{"formula": "AgSn₂Sb (112̄0)", "sg": "R3̄m", "case": "4.2-Å-thick slab", "xc": "HSE06 hybrid DFT", "remark": "doubtful: it includes the strain energy of another functional's geometry", "specific surface energy [J m⁻²]": 0.4}
{"formula": "Ta₅W₄Cu (110)", "sg": "P4/mmm", "case": "6.8-Å-thick slab", "xc": "DFT (PBEsol)", "specific surface energy [J m⁻²]": 3.0}
{"formula": "Au₂CuZn₄ (0001)", "sg": "R3̄m", "case": "20.4-Å-thick slab", "xc": "HSE06 hybrid DFT", "remark": "doubtful: it includes the strain energy of another functional's geometry", "specific surface energy [J m⁻²]": 0.8}
{"formula": "CaAg₃Ga₃ (001)", "sg": "P2₁/m", "case": "8.9-Å-thick slab", "xc": "vdW-DF-C09", "remark": "doubtful: it includes the strain energy of another functional's geometry", "specific surface energy [J m⁻²]": 1.2}
{"formula": "Hf₃TaNb₂C₆ (010)", "sg": "C2/m", "case": "4.8-Å-thick slab", "xc": "r2SCAN meta-GGA", "specific surface energy [J m⁻²]": 3.7}
{"formula": "CaBiO₂I (110)", "sg": "Cmcm", "case": "15.7-Å-thick slab", "xc": "r2SCAN meta-GGA", "specific surface energy [J m⁻²]": 0.6}
{"formula": "CaRu2Ga3", "sg": "Cmcm", "case": "(110) surface, 18.1 Å film", "xc": "r²SCAN+SOC", "remark": "doubtful: it includes the strain energy of another functional's geometry", "specific surface energy [J m⁻²]": 1.4}
{"formula": "Hf₂Co₃Ge (101̄0)", "sg": "P6₃/mmc", "case": "4.3-Å-thick slab", "xc": "r2SCAN meta-GGA", "specific surface energy [J m⁻²]": 2.6}
{"formula": "ordered Sr₀.₅Ca₀.₅TiO₃ (100)", "sg": "I4̄2m", "case": "8.1-Å-thick slab", "xc": "r2SCAN meta-GGA", "specific surface energy [J m⁻²]": 1.2}
{"formula": "Ti₆CuTe₂ (101̄0)", "sg": "P6̄2m", "case": "12.2-Å-thick slab", "xc": "r²SCAN+SOC", "remark": "doubtful: it includes the strain energy of another functional's geometry", "specific surface energy [J m⁻²]": 1.4}
{"formula": "Ag₂CdGeS₄ (100)", "sg": "I4̄2m", "case": "13.9-Å-thick slab", "xc": "r²SCAN+rVV10", "specific surface energy [J m⁻²]": 0.8}
{"formula": "Pt₂AgGa₂ (100)", "sg": "P4/mbm", "case": "7.4-Å-thick slab", "xc": "HSE06 hybrid DFT", "remark": "doubtful: it includes the strain energy of another functional's geometry", "specific surface energy [J m⁻²]": 1.5}